MS1 run on In3Se [No. 44] (remark: doubtful: it includes the strain energy of another functional's geometry) finished: energy of formation = -0.14 eV/atom
WC run on ordered Cd0.6Mg0.4Se [No. 44] (remark: doubtful: it includes the strain energy of another functional's geometry) finished: energy of formation = -0.83 eV/atom
PBEsol run on IGZO [No. 160] finished: energy of formation = -1.70 eV/atom
r²SCAN run on TaSn2 [P6422] finished: energy of formation = 0.14 eV/atom
PET-OMAD-S (machine-learned potential) run on TaIrCu4 [No. 216] finished: energy of formation = -0.16 eV/atom
r2SCAN+rVV10 run on ordered SnTe0.25S1.75 [No. 160] finished: energy of formation = -0.20 eV/atom
r²SCAN run on HgSnSTe [No. 10] finished: energy of formation = -0.17 eV/atom
mBEEF run on V3C [Cmcm] (remark: doubtful: it includes the strain energy of another functional's geometry) finished: energy of formation = -0.39 eV/atom
RPA@r2SCAN run on TaNi3 [No. 221] finished: energy of formation = -0.14 eV/atom
LDA run on RhGa2O6 [No. 58] (remark: doubtful: it includes the strain energy of another functional's geometry) finished: energy of formation = -1.58 eV/atom
AM05 run on Mg2AgGaTe3Se [No. 9] (remark: doubtful: it includes the strain energy of another functional's geometry) finished: energy of formation = -0.54 eV/atom
PBEsol run on ScGaO3 [No. 167] finished: energy of formation = -2.64 eV/atom
MACE-MPA-0 (machine-learned potential) run on HfPdCdAl [No. 216] finished: energy of formation = -0.34 eV/atom
MACE-MPA-0 (machine-learned potential) run on SiSe [Fm-3m] (remark: doubtful: it includes the strain energy of another functional's geometry) finished: energy of formation = 0.08 eV/atom
RPA@r2SCAN run on ZrSn2O6 [No. 162] finished: energy of formation = -2.42 eV/atom
HSE06 run on Ga2AlB2P5 [No. 160] (remark: doubtful: it includes the strain energy of another functional's geometry) finished: energy of formation = -0.28 eV/atom
PBEsol run on ordered SnS0.2Te0.8 [No. 160] finished: energy of formation = -0.32 eV/atom
PBEsol run on NiCo2Cu2Al [Imm2] finished: energy of formation = 0.01 eV/atom
OFR2 run on CaMg5GaSn [No. 15] finished: energy of formation = -0.22 eV/atom
PET-MAD-S 1.6 (machine-learned potential) run on potassium thiogallate [No. 5] finished: energy of formation = -1.20 eV/atom
SCAN run on Hf4ZrSe8Te2 [P3m1] (remark: doubtful: it includes the strain energy of another functional's geometry) finished: energy of formation = -1.36 eV/atom
r2SCAN-L run on Sc3Co2Zn [No. 123] (remark: not the ground state; doubtful) finished: energy of formation = -0.35 eV/atom
optB88-vdW run on PdTa2Te5Se [No. 8] finished: energy of formation = -0.40 eV/atom
SOGGA run on LaNi4Co [Cmmm] (remark: doubtful: it includes the strain energy of another functional's geometry) finished: energy of formation = -0.18 eV/atom; vs measured: LaNi4Co (CaCu5 type, P6/mmm): formation enthalpy -147.3 kJ/mol (298 K)